First-principles data

Crystal, Space group, Method, ΔH_f [eV atom⁻¹]
Eu2AlTaO6, "C2/m, No. 12", PBE, -3.02